Au2ThCs2Te4 (C2/m) was studied in DFT-r2SCAN, where its theoretical VBM–CBM gap equals 1.20 eV. Ti2VHfN4 (I4/mmm) was studied in DFT (LDA) (remark: not the ground state; doubtful), where its theoretical VBM–CBM gap equals 0.00 eV. Within DFT-HSE06, ScAl2CrN (P4/mmm) (remark: doubtful: it relaxed to a cell whose proportions differ from the given one's by over 8%) is found to have a theoretical VBM–CBM gap of 0.00 eV. Ag2Au2Ca2Si3Ge (C2) was studied in DFT-HSE06, where its theoretical VBM–CBM gap equals 0.00 eV. Be2Li2PSb (P4mm) (same cell size and shape as Li2Be2PAs) was studied in rSCAN, where its theoretical VBM–CBM gap equals 0.77 eV. Within DFT-HSE06, InKCl3 (R3) (-1% (0001) biaxial strain) is found to have a theoretical VBM–CBM gap of 3.00 eV. Na2K3RbAs2 (P3m1) (ε = -3% along [11-20], all other strain components zero) was studied in TPSS, where its theoretical VBM–CBM gap equals 0.26 eV. Within mBEEF, Zn2STe (R3m) (+5.4% [0001]/[1-100] shear strain) is found to have a theoretical VBM–CBM gap of 0.88 eV. When unstrained ZnS0.5Te0.5 (alloy) is measured, the band gap is 2.36 eV. Within r²SCANh, wurtzite BeO (P63mc) (+5.4% [0001]/[1-100] shear strain) is found to have a theoretical VBM–CBM gap of 9.28 eV. Experiment gives unstrained BeO (bromellite, P63mc) a band gap of 10.2 eV. Within LAK, ZnNiIrTi (I-4m2) is found to have a theoretical VBM–CBM gap of 0.00 eV. Within RS-DDH, GaInZn4O7 (P63/mmc) (ε = +3% along [1-100], all other strain components zero) is found to have a theoretical VBM–CBM gap of 3.25 eV. In the lab, GaInZn4O7 (amorphous) shows an optical gap of 2.85 eV (298 K, nominal target composition, film Zn content differs, Tauc plot). SnHg3SeTe3 (P4/mmm) (same cell size and shape as Pb3SnSeTe3) was studied in HSEsol, where its theoretical VBM–CBM gap equals 0.00 eV. Within WC, Zn5MgO6 (P-3m1) (-0.5% strain applied along the [0001] axis) is found to have a theoretical VBM–CBM gap of 1.30 eV. Within HISS+SOC, Zn2SnSe4 (P-42m) is found to have a theoretical VBM–CBM gap of 1.78 eV. Within HSE03, In3P2 (P-3m1) is found to have a theoretical VBM–CBM gap of 0.00 eV. Pt4Ta3 (I4/mmm) was studied in LAK, where its theoretical VBM–CBM gap equals 0.00 eV. Ag2Cu3Pt (P-3m1) (same cell size and shape as NiCu3Ag2) was studied in DFT-HSE06, where its theoretical VBM–CBM gap equals 0.00 eV. Within DFT-HSE06, AuPtIrMn (Pmmm) (same cell size and shape as TiIrPtAu) is found to have a theoretical VBM–CBM gap of 0.00 eV. RuAl3 (Cmcm) (on the lattice of NiAl3) was studied in PBEsol+DMFT, where its theoretical VBM–CBM gap equals 0.00 eV. IrCoW (Imm2) was studied in DFT-PBEsol, where its theoretical VBM–CBM gap equals 0.00 eV. Within GW (G₀W₀@r²SCAN), SbRhF6 (R-3) is found to have a theoretical VBM–CBM gap of 3.43 eV. AlN (P42/mnm) was studied in DFT-HSE06, where its theoretical VBM–CBM gap equals 5.24 eV. When AlN (adamantine, P63mc) is measured, the band gap is 6.2 eV (300 K). VOCl (C2/m) was studied in DFT-PBEsol, where its theoretical VBM–CBM gap equals 0.00 eV. Measurements on VOCl (Pmmn) find a band gap of 2.0 eV. Within DFT-HSE06, HgCd2Mg2SeTe4 (Cm) (-1% (010) biaxial strain) is found to have a theoretical VBM–CBM gap of 1.61 eV. MgAlGaSnAs4 (I-4) (at 2 GPa) was studied in HISS, where its theoretical VBM–CBM gap equals 2.17 eV. HPbSI (C2/m) was studied in evGW@r²SCAN, where its theoretical VBM–CBM gap equals 3.05 eV. NiGa2Al6 (P-62m) was studied in r²SCAN-L, where its theoretical VBM–CBM gap equals 0.00 eV. Within DFT-HSE06, Nb3TaCu4O12 (C2) is found to have a theoretical VBM–CBM gap of 2.49 eV. Within GW (G₀W₀@r²SCAN), SiTe (Cmc21) (-1% biaxial strain in the (010) plane) is found to have a theoretical VBM–CBM gap of 1.16 eV. Experiment gives unstrained SiTe (amorphous) an optical gap of 1.24 eV (mobility edge to mobility edge transition, pump-probe reflectivity). α-Sn (Fd-3m) (-3% uniaxial strain along [110], other dimensions held) was studied in DFT-HSE06 (remark: doubtful), where its theoretical VBM–CBM gap equals 0.33 eV. As measured, unstrained Sn (α, Fd-3m) has a band gap of 0.0 eV (0 K). Within DFT-PBEsol, MgS (P42/mnm) is found to have a theoretical VBM–CBM gap of 3.28 eV. Nb3KCs2O9 (P3m1) was studied in DFT-r2SCAN, where its theoretical VBM–CBM gap equals 3.30 eV.